Calculations on ordered TiIn0.8Al0.2(101) surface (P4/mmm) (film thickness 11.6 Å) with r²SCAN+SOC (remark: doubtful: it includes the strain energy of another functional's geometry) yield a surface energy σ of 1.69 J/m².